First-principles data

| crystal | theory | activation barrier relative to the adsorbed reactant [eV] |
|---|---|---|
| step with initial state cyclo[CCCHCHCHCH]* and final state CCHCHCHCHC* on Ru (10-11) | RPBE//rev-vdW-DF2 | 1.31 |